Calculated properties

CaRh4Si3 (space group P4/mmm) by DFT-r2SCAN → bare conduction-electron plasma energy Ep 4.75 eV, smallest principal Drude plasma energy ħω_p 4.69 eV, lowest-energy plasmon 18.96 eV, −Re(ε)/Im(ε) at a wavelength of 633 nm 0.04, αs (opaque sample) 42 %, luminous transmittance of a 10 nm thick film 25 %
BaSb2As (space group C2/m) by r²SCAN+rVV10 → avg. Bader charge (Ba) 1.30 e, avg. Bader charge (Sb) -0.47 e, avg. Bader charge (As) -0.37 e